gaseous InBr3(NHMe2)⁻, doublet, anion of: tribromo(dimethylamine)indium; ωB97X-D3(BJ); shortest distance from the central indium atom to a ligand bromine atom: 2.637 Å; longest centre–ligand distance r_max(In–Br): 2.699 Å; distance between In and N: 2.390 Å; smallest bromine–indium–bromine angle: 107 °; largest bromine–indium–bromine bond angle: 133 °; smallest angle subtended at indium by its bromine and nitrogen neighbours: 81 °